Simulation summary

formula  symmetry  system  functional  remark  result
GeAsSe  Pnna, No. 52  interstitial Na atom, chemical potentials referenced to the elemental phases  rev-vdW-DF2 with HSE06 band edges  a lower state may be missing; not checked against measurements  midgap formation energy -1.14 eV; lowest-formation-energy charge state at midgap 1 e
α-cristobalite SiO2(101) with 4.9 single silanols per nm²  -  band of the rock of CH3 bonded to N (mixed with the antisymmetric deformation of CH3 bonded to N; the highest in wavenumber of 3 such; one mode per cell) at the reacting site after the step O-H* + Mo(NtBu)2(NMe2)2 → O-Mo(NtBu)2(NMe2)* + HNMe2, 1.6 nm² cell  r2SCAN+rVV10  such values missed their lab check in r2SCAN+rVV10; the product may have lower forms  harmonic frequency 1277 cm-1